First-principles data

| Compound | Space group | experimental value | Functional | Remark | Result |
|---|---|---|---|---|---|
| monoclinic Nb₄Ti₃Ba₂O₁₈ | P2₁/c | - | r²SCAN shifted to the HSE06 gap | - | n (λ = 589 nm, E at 42° to a) 2.23; refractive index at 20° from [001] at a wavelength of 589 nm 2.25; refractive index along the b axis at 589 nm 2.28 |
| orthorhombic NaZnFe₂P₃O₁₂ | P2₁2₁2₁ | - | r²SCAN+U | - | shortest P–O bond length 1.51 Å; shortest Fe–O bond length 1.86 Å; shortest Zn–O bond length 1.92 Å; shortest Na–O bond length 2.37 Å |
| Ca3Fe2O5Cl2 | I4/mmm | - | r²SCAN+U+rVV10 | - | Fe 3d electron count per atom (filled states) 5.7; centroid of the occupied Fe 3d PDOS (E_VBM = 0) -5.49 eV; O 2p electron count per atom (filled states) 5.3; centroid of the occupied O 2p PDOS (E_VBM = 0) -2.83 eV; Cl 3p electron count per atom (filled states) 5.7; centroid of the occupied Cl 3p PDOS (E_VBM = 0) -3.20 eV |
| cubic CaRa₂SeO₆ | Fm3̄m | - | r2SCAN meta-GGA | - | average electron effective mass 0.50 m_0 |
| Y2CrAlC | P4/mmm | - | r2SCAN meta-GGA | - | L* 76; CIE 1976 a* coordinate -1; CIE 1976 b* coordinate 6; CIELAB chroma 6 |
| triclinic CuAg₂NaCl₆ | P1 | - | r²SCAN+U | - | total magnetic moment per atom 0.00 μ_B/atom |
| Mg3Si2O5(OH)4 | P63cm | density 2560 kg/m³ (antigorite); Mg3Si2O5(OH)4 (chrysotile): Young's modulus 164 GPa (natural asbestos, along fibre) | r²SCAN+rVV10 | - | shear modulus G 35.4 GPa; E 92.4 GPa; Poisson ratio 0.30; ρ_calc 2.62 g/cm³; bulk modulus −V(∂P/∂V) 67.2 GPa; universal elastic anisotropy (A_U) 6.8 |
| rhombohedral IrFrCl₆ | R3̄m | - | r²SCAN+rVV10 | - | calculated bandgap energy 0.00 eV |
| tetragonal Sn₃Pd₄NiSr₂ | P4̄m2 | - | r2SCAN meta-GGA | metallic, and in good metals electrons carry most of the heat | B/G 4.69; longitudinal sound velocity v_L 3.69 km s⁻¹; shear-wave speed c_s 1.51 km s⁻¹; average acoustic velocity 1.70 km s⁻¹; Debye temperature 181 K; κ_L,min 0.47 W m⁻¹ K⁻¹ |
| SrCaAgIn | F-43m | - | r2SCAN meta-GGA | - | reflection dip wavelength λ_dip 610 nm; reflectivity at the bottom of the spectral dip 34 % |
| trigonal IrRh₂Mg₆ | P3̄m1 | - | r2SCAN meta-GGA | - | volume-normalised absorption cross-section of a small spherical particle in water over 400–700 nm 22 μm²/μm³; volume-normalised absorption cross-section of a small spherical particle in water over 700–1350 nm 5.5 μm²/μm³ |
| triclinic C₂₂H₁₈N₄O₂ | P1̄ | - | r²SCAN+rVV10 shifted to the HSE06 gap | - | 589 nm refractive index along an indicatrix axis inclined at 18° to b 1.70; refractive index at 44° from [001] at a wavelength of 589 nm 2.00; refractive index at 48° from [001] at a wavelength of 589 nm 2.23 |